Computed values

Formula & Space group & Method & Result \\
\hline
PdSeO4 (palladium selenate) & C2/c & HSE & calculated band-gap energy 3.30 eV \\
H/Si2/H at 2.1% tensile strain and a hole concentration of 2.5×10¹³ cm⁻² & - & r²SCAN & bandgap Stark shift -6 meV; CET 1.70 nm \\